According to ωB97M-V//ωB97X-D3(BJ), gaseous InMe(nPr) (name: methyl(propyl)indium) has an In 5p character of the orbital vacated on vertical ionization of 41 %, an In 5s character of the orbital vacated on vertical ionization of 24 %, a C 2p character of the orbital vacated on vertical ionization of 21 %, a proportion of the orbital losing an electron on vertical ionization that is not described by the free atoms' occupied shells of 7 % and a √⟨r²⟩ of the orbital emptied upon vertical ionization of 2.0 Å.